Computed values

r2SCAN+rVV10//rev-vdW-DF2 gives the reaction Mo(CH3NCH2)(N(CH3)2)3* → Mo(N(CH3)2)3* + CH3NCH2* on Mo(110) (remark: the same calculation in rev-vdW-DF2 missed its lab check) an activation energy (E_a) relative to the adsorbed reactant state of 0.47 eV.
rev-vdW-DF2 predicts that the loss of one H atom from adsorbed CH3CH2O to the Cu(111) surface, leaving CH3CHO* and H* (remark: this method missed its lab check) has an activation energy (E_a) relative to the adsorbed reactant state of 1.17 eV.
optB88-vdW//rev-vdW-DF2 gives the surface reaction NO(ads) → N(ads) + O(ads) on Si-terminated NbSi2(10-12) (remark: the same calculation in rev-vdW-DF2 missed its lab check; the surface itself rearranges) an activation energy (E_a) relative to the adsorbed reactant state of 0.33 eV.
rev-vdW-DF2 gives cyclo[CH2CH2CH2CHCH]* + * → cyclo[CH2CH2CHCHCH]* + H* on CoSi2(110) (Co/Si-terminated) (remark: this method missed its lab check) an activation energy (E_a) relative to the adsorbed reactant state of 0.83 eV and an apparent activation energy relative to the gas-phase reactant of -0.55 eV.